[r2SCAN] La2PdPt4Sb3 (P-4m2): mean atoms-in-molecules (AIM) basin volume for La = 22.3 Å3, mean atoms-in-molecules (AIM) basin volume for Pd = 18.9 Å3, mean atoms-in-molecules (AIM) basin volume for Pt = 23.6 Å3, mean atoms-in-molecules (AIM) basin volume for Sb = 20.8 Å3
[r2SCAN] VCo2Ni (P4/mmm): bare plasma frequency ωpl = 3.85 eV, Fermi velocity vF (rms) = 4.08 ×10⁵ m/s, ρλ = 15.1 ×10⁻¹⁶ Ω m², lowest free-carrier plasma energy = 3.73 eV, maximum Drude plasma frequency = 3.90 eV, resistivity × MFP along the best axis = 14.4 ×10⁻¹⁶ Ω m²
[r²SCAN+rVV10] ZrTa2Se6 (C2/m): reflectance at 450 nm = 22 %, reflectance at 550 nm = 38 %, reflectance at 633 nm = 45 %, reflectance at 650 nm = 46 %
[r²SCAN+rVV10] As9 Ba11 In1 (Iba2): closest As–As contact distance = 2.49 Å, shortest In–As bond length = 2.77 Å, shortest Ba–As bond length = 3.13 Å
[r2SCAN] In3 Pd2 Sr1 (Cmcm): E_form = -0.61 eV per atom
[r²SCAN+rVV10] Ag1 Ba1 Cu1 Sb2 (P4/nmm): shortest Cu–Sb bond length = 2.61 Å, shortest Ag–Sb bond length = 2.85 Å, shortest Ba–Sb bond length = 3.56 Å
[r2SCAN] NbP3O9 (Cc): NV (300 K) = 2.4e+20 cm^-3, separation of the two highest valence bands in the VBM spin channel = 0.00 eV
[r²SCAN+rVV10] Cs2 Mn1 Se4 Ti1 (Fddd): cell volume per atom = 33.9 A^3/atom